Computed values

We ran DFT-r2SCAN on a neutral Hf vacancy (site 1 of 2) in VHfTaC3 [P3m1] (48-atom cell, from the pure elements) and found that its formation energy is 6.10 eV.

When a neutral Mn vacancy in Mn2FeGa [P4/mmm] (32-atom cell, from the pure elements) is calculated with DFT-PBEsol, the formation energy is 1.46 eV.

When a neutral Rb interstitial in Rb3NbSe3Te [R3m] (32-atom cell, from the pure elements) is calculated with DFT-HSE06 (remark: doubtful: it includes the strain energy of another functional's geometry), the formation energy is 0.57 eV.

When a neutral Hg vacancy (V_Hg) in HgZnSTe [I212121, No. 24] (32-atom cell, from the pure elements) is calculated with DFT-HSE06, the formation energy is 1.53 eV.

We ran MS0 on a neutral Al vacancy (V_Al) (8-fold site) in intermetallic RhAl3 [P42/mnm, No. 136] (32-atom cell, Rh-rich) (remark: doubtful: it includes the strain energy of another functional's geometry) and found that its formation energy is 1.30 eV.

When neutral Ag on the Au site (Ag_Au) (site 2 of 2) in intermetallic Au6AgSn [P-6m2, No. 187] (24-atom cell, from the pure elements) is calculated with TM (remark: doubtful: it includes the strain energy of another functional's geometry), the formation energy is -0.08 eV.

When a neutral Cu vacancy (V_Cu) in Nb2CuC MAX phase (32-atom cell, from the pure elements) is calculated with r²SCAN+D3(BJ)-ATM, the formation energy is 1.24 eV.

When a neutral S vacancy (site 5 of 5) in Sn2Pt2S7Te [Cm] (24-atom cell, from the pure elements) is calculated with SCAN (remark: doubtful: it includes the strain energy of another functional's geometry), the formation energy is 2.37 eV.

When neutral Pd on the Ti site (Pd_Ti) (site 1 of 2) in titanium palladium silicide (Ti2PdSi2) [C2/m, No. 12] (30-atom cell, from the pure elements) is calculated with PET-OMAD-S (machine-learned potential), the formation energy is 0.98 eV.

We ran DFT-r2SCAN on a neutral Au vacancy (site 5 of 7) in MnAu14Ge [Amm2] (32-atom cell, from the pure elements) and found that its formation energy is 0.29 eV.

We ran DFT-PBEsol on a neutral Pd vacancy (V_Pd) (site 1 of 4) in intermetallic TaPd9Zn2 [P4/mmm, No. 123] (48-atom cell, from the pure elements) and found that its formation energy is 2.05 eV.

We ran DFT-HSE06 on a neutral Se vacancy (V_Se) (site 1 of 2) in Sc4Se3S [Cmmm, No. 65] (32-atom cell, from the pure elements) (remark: doubtful: it includes the strain energy of another functional's geometry) and found that its formation energy is 3.91 eV.

When a neutral Al vacancy (V_Al) (11-fold site) in intermetallic Ir3Al4 [R-3m, No. 166] (28-atom cell, Al-rich) is calculated with AM05 (remark: doubtful: it includes the strain energy of another functional's geometry), the formation energy is 3.92 eV.

We ran SevenNet-0 (machine-learned potential) on a neutral Sc vacancy (site 3 of 5) in Sc7AlN8 [P2/m] (32-atom cell, from the pure elements) and found that its formation energy is 8.46 eV.

When a neutral Sr-on-Ag antisite (site 3 of 3) in SrAg6As2 [P4/mmm] (36-atom cell, from the pure elements) is calculated with r²SCAN+SOC (remark: doubtful: it includes the strain energy of another functional's geometry), the formation energy is -0.49 eV.

When neutral interstitial H (H_i) in intermetallic MgAg2Cu [I-4m2, No. 119] (36-atom cell, from the pure elements) is calculated with r²SCAN+SOC (remark: doubtful: it includes the strain energy of another functional's geometry), the formation energy is 0.54 eV.

We ran PET-OMat-S (machine-learned potential) on a neutral B vacancy in Be4B [P4/nmm] (40-atom cell, B-rich) and found that its formation energy is 1.87 eV.

When a neutral Al vacancy (V_Al) (next to 9 Al, 2 La and 1 Pd) in intermetallic LaPdAl11 [P-1, No. 2] (26-atom cell, from the pure elements) is calculated with OFR2 (remark: doubtful: it includes the strain energy of another functional's geometry), the formation energy is 0.56 eV.

We ran PBEsol+D3 on a neutral Zn vacancy (V_Zn) (next to 4 Se) in CdZn3S2Se2 [P-4m2, No. 115] (32-atom cell, from the pure elements) (remark: doubtful: it includes the strain energy of another functional's geometry) and found that its formation energy is 3.32 eV.

When neutral Hg on the Cd site (Hg_Cd) (next to 3 Se and 1 Te) in Cd2HgSeTe2 [P3m1, No. 156] (36-atom cell, from the pure elements) is calculated with DFT (LDA) (remark: doubtful: it includes the strain energy of another functional's geometry), the formation energy is 0.52 eV.

We ran DFT-r2SCAN on a neutral O vacancy (V_O) (next to 2 Cr and 1 Mn) in manganese chromium tungsten oxide (MnCr2WO8) [Cmmm, No. 65] (24-atom cell, from the pure elements) (remark: not the ground state) and found that its formation energy is 3.62 eV.

We ran r²SCAN+D3(BJ)-ATM on neutral Y on the Zn site (Y_Zn) in intermetallic Y8IrZn2 [P-1, No. 2] (33-atom cell, from the pure elements) (remark: doubtful: it includes the strain energy of another functional's geometry) and found that its formation energy is 1.81 eV.

When a neutral Pd vacancy (V_Pd) (8-fold site) in palladium tin antimonide (Pd7SnSb2) [I4/mmm, No. 139] (30-atom cell, from the pure elements) is calculated with DFT-PBEsol, the formation energy is 1.00 eV.

We ran DFT (LDA) on a neutral Te vacancy (V_Te) (site 3 of 6) in SnGe7Te8 [Pm, No. 6] (32-atom cell, from the pure elements) (remark: doubtful: it includes the strain energy of another functional's geometry) and found that its formation energy is 2.41 eV.